DFT results

crystal, space group, case, experiment, theory, remark, result
Ga3Al2BAs6, P3m1, +1.6% biaxial strain in the (0001) plane, -, GFN1-xTB (tight binding), -, average volume per atom 21.9 Å3/atom
Mn2AgAl3, P4/mmm, -, -, PBEsol, -, a-axis length 2.767 Å; c-axis length 10.77 Å; density 6.016 g cm⁻³; mean nearest-neighbour distance 2.588 Å; mean separation ⟨d⟩ between manganese and its 8 closest neighbors 2.558 Å
4H-ZnS, P63mc, +2% uniaxial strain along [11-20], unstrained ZnS (phase not stated): static permittivity 8.3 (bulk value), PBEsol, -, static dielectric constant 9.0
BiFeB₂O₆, "R3̄, No. 148", -, -, HISS, not the ground state, θD from the mean sound velocity 531.0 K